formula & symmetry & case & functional & remark & result \\
\hline
Ag2HgGeS3Se & Cm & (010) surface, 7.9 Å film & r2SCAN meta-GGA & - & conduction band minimum below the vacuum level 4.46 eV \\
FrK$_{2}$As & Fm$\bar{3}$m, cubic & point defect Ba$_{\mathrm{K}}$, on 1 of 16 sublattice sites & r2SCAN meta-GGA & doubtful: the k-mesh, or the interpolation on it, may be too coarse & substitution energy E$_{sub}$ 0.15 eV \\
indium niobate & P2/c, monoclinic & point defect Ni$_{\mathrm{In}}$, on 1 of 4 sublattice sites & r2SCAN meta-GGA & - & substitution energy E$_{sub}$ 3.38 eV \\
PtAgO$_{2}$ & C2/m, monoclinic & (0 1 0)-oriented surface, 7.7 Å thick & HSE06 hybrid DFT & - & E$_{vac}$ − E$_{F}$ 5.33 eV \\
ordered MnAl$_{1.5}$Ga$_{1.5}$ & C222, orthorhombic & - & SevenNet-0 (machine-learned potential) & - & atomic volume 14.3 Å³/atom \\
Ir$_{2}$AuZn$_{3}$ & P4/mmm, tetragonal & (1 1 0)-oriented surface, 8.7 Å thick & r2SCAN meta-GGA & - & surface formation energy 1.58 J/m^2 \\
RbLiCd$_{3}$O$_{4}$ & Cm, monoclinic & (0 1 0)-oriented surface, 5.5 Å thick & r2SCAN meta-GGA & - & ionisation energy 4.70 eV \\
TiCu2Al & Fm-3m & Zn substituting for Ti, 1 in 8 & SG4 & - & DOS within ~0.4 eV of E$_{F}$ 0.421 states/eV per atom \\
La$_{4}$SbN$_{2}$ & P2$_{1}$/m, monoclinic & neutral point defect V$_{\mathrm{La}}$ (16-fold site), 28 atoms per supercell & DFT (PBEsol) & - & DOS within ~0.4 eV of E$_{F}$ 0.586 states/eV per atom \\
rhombohedral gallium fluoride & - & neutral point defect V$_{\mathrm{F}}$, 32-atom simulation cell, F-rich chemical potentials & r2SCAN meta-GGA & - & E$_{f}$ 5.94 eV \\
CsLaTe$_{2}$ & R$\bar{3}$m, rhombohedral & (11$\bar{2}$0)-oriented surface, 7.0 Å thick & HSE06 hybrid DFT & - & calculated direct gap E$_{g}$,dir 1.849 eV \\
TaNiCu & P$\bar{6}$m2, hexagonal & - & DFT (PBEsol) & - & wavenumber of the lowest-lying optical phonon at the Brillouin zone centre (negative if imaginary) 95.36 cm^-1 \\